First-principles data

| Crystal | Case | Theory | Remark | Result |
|---|---|---|---|---|
| a 5-layer stack of WS2 in AbA CaC BcB CaC AcA stacking | sites lettered from the bottom, anions in capitals | r²SCAN+rVV10 | - | interlayer spacing between layers 1 and 2 from the bottom (nearest atomic planes) 3.128 Å; interlayer spacing between layers 2 and 3 from the bottom (nearest atomic planes) 3.119 Å; interlayer spacing between layers 3 and 4 from the bottom (nearest atomic planes) 3.119 Å; interlayer spacing between layers 4 and 5 from the bottom (nearest atomic planes) 3.136 Å |
| few-layer WSe2 (N = 6, stacking order AbA BcB AbA BcB AbA BcB) | bottom-up stacking notation, uppercase anions | DFT-LDA | not checked against measurements | interlayer spacing between layers 1 and 2 from the bottom (nearest atomic planes) 3.076 Å; interlayer spacing between layers 2 and 3 from the bottom (nearest atomic planes) 3.087 Å; interlayer spacing between layers 3 and 4 from the bottom (nearest atomic planes) 3.089 Å; interlayer spacing between layers 4 and 5 from the bottom (nearest atomic planes) 3.087 Å; interlayer spacing between layers 5 and 6 from the bottom (nearest atomic planes) 3.079 Å |
| stack of α-In2Se3-type Ga2Se3 (fourfold side down), α-In2Se3-type Ga2Se3 (fourfold side down) and α-In2Se3-type Ga2Se3 (fourfold side up) (bottom to top) in AbBcA BcCaB CbAaC stacking | bottom-up stacking notation, uppercase anions | DFT-LDA | not checked against measurements; rough, as the gap is nearly or fully closed | interlayer spacing between layers 1 and 2 from the bottom (nearest atomic planes) 2.981 Å; interlayer spacing between layers 2 and 3 from the bottom (nearest atomic planes) 2.967 Å |
| a stack of α-In2Se3 (fourfold side down), α-In2Se3 (fourfold side down) and α-In2Se3 (fourfold side up) (bottom to top) in AbBcA CaAbC BaCcB stacking | sites lettered from the bottom, anions in capitals | DFT-LDA | not checked against measurements; rough, as the gap is nearly or fully closed | interlayer spacing between layers 1 and 2 from the bottom (nearest atomic planes) 2.911 Å; interlayer spacing between layers 2 and 3 from the bottom (nearest atomic planes) 2.758 Å |
| a 4-layer stack of MoS2 in AbA BcB CbC BaB stacking | sites lettered from the bottom, anions in capitals | rev-vdW-DF2 | not checked against measurements | interlayer spacing between layers 1 and 2 from the bottom (nearest atomic planes) 3.018 Å; interlayer spacing between layers 2 and 3 from the bottom (nearest atomic planes) 3.040 Å; interlayer spacing between layers 3 and 4 from the bottom (nearest atomic planes) 3.019 Å |
| 4-layer stack of InSe in AbbA BccB CbbC BccB stacking | bottom-up stacking notation, uppercase anions | r²SCAN+rVV10 | - | interlayer spacing between layers 1 and 2 from the bottom (nearest atomic planes) 3.118 Å; interlayer spacing between layers 2 and 3 from the bottom (nearest atomic planes) 3.160 Å; interlayer spacing between layers 3 and 4 from the bottom (nearest atomic planes) 3.166 Å |
| MoS2-WS2-MoS2 sandwich structure with AbA-CaC-AcA stacking order from bottom to top | sites labeled bottom to top, uppercase for anions and lowercase for cations, strained to the same lattice parameter | DFT-LDA | not checked against measurements | interlayer spacing between layers 1 and 2 from the bottom (nearest atomic planes) 2.915 Å; interlayer spacing between layers 2 and 3 from the bottom (nearest atomic planes) 2.937 Å |
| a 5-layer stack of MoSe2 in AbA BcB AbA BcB AbA stacking | sites lettered from the bottom, anions in capitals | rev-vdW-DF2 | not checked against measurements | interlayer spacing between layers 1 and 2 from the bottom (nearest atomic planes) 3.153 Å; interlayer spacing between layers 2 and 3 from the bottom (nearest atomic planes) 3.154 Å; interlayer spacing between layers 3 and 4 from the bottom (nearest atomic planes) 3.154 Å; interlayer spacing between layers 4 and 5 from the bottom (nearest atomic planes) 3.153 Å |
| 4-layer stack of GaSe in AbbA BccB CaaC AbbA stacking | bottom-up stacking notation, uppercase anions | r²SCAN+rVV10 | - | interlayer spacing between layers 1 and 2 from the bottom (nearest atomic planes) 3.306 Å; interlayer spacing between layers 2 and 3 from the bottom (nearest atomic planes) 3.300 Å; interlayer spacing between layers 3 and 4 from the bottom (nearest atomic planes) 3.306 Å |
| 4-layer stack of H-MoTe2 in AbA BcB AbA BcB stacking | bottom-up stacking notation, uppercase anions | optB86b-vdW | not checked against measurements | interlayer spacing between layers 1 and 2 from the bottom (nearest atomic planes) 3.445 Å; interlayer spacing between layers 2 and 3 from the bottom (nearest atomic planes) 3.451 Å; interlayer spacing between layers 3 and 4 from the bottom (nearest atomic planes) 3.449 Å |
| 5-layer stack of BN in Ab Bc Ca Ab Ca stacking | bottom-up stacking notation, uppercase anions | DFT-LDA | not checked against measurements | interlayer spacing between layers 1 and 2 from the bottom (nearest atomic planes) 3.228 Å; interlayer spacing between layers 2 and 3 from the bottom (nearest atomic planes) 3.233 Å; interlayer spacing between layers 3 and 4 from the bottom (nearest atomic planes) 3.232 Å; interlayer spacing between layers 4 and 5 from the bottom (nearest atomic planes) 3.227 Å |
| a stack of MoSe2, WSe2 and WSe2 (bottom to top) in AbA CaC AbA stacking | sites lettered from the bottom, anions in capitals, strained to a common lattice | optB86b-vdW | not checked against measurements | interlayer spacing between layers 1 and 2 from the bottom (nearest atomic planes) 3.179 Å; interlayer spacing between layers 2 and 3 from the bottom (nearest atomic planes) 3.199 Å |